{"compound": "BaSr3Ti4O12", "space_group": "I4mm, no. 107", "system": "neutral barium vacancy, Ba-rich limit", "method": "DFT (r2SCAN)", "defect formation energy [eV]": 9.01}
{"compound": "low quartz (SiO2)", "system": "magnesium–zirconium defect pair (Mg_Si–Zr_Si)", "method": "DFT (r2SCAN)", "remark": "Mg_Si–Zr_Si(0) has rearranged away from the named sites; the host may rearrange around Mg_Si–Zr_Si(0)", "metastable transition level above valence band (0/-1) [eV]": 2.69}